Calculated properties

With r²SCAN, we obtain for Ca₃Pd₄Si₄ (013) [Immm] a work function of 3.35 eV.
With GGA-PBEsol, we obtain for the (311) surface of Sc2OsIr [Fm-3m] a work function of 3.57 eV.
Calculations on LiZrGe (110) [P4/nmm] with r²SCAN yield a work function of 3.18 eV.
With r²SCAN, we obtain for the (102) surface of Mg2PdAg [P4/mmm] a work function of 4.06 eV.